## Os2B3 (P6_3/mmc)
RPA@r2SCAN results
formation energy per atom: -0.23 eV per atom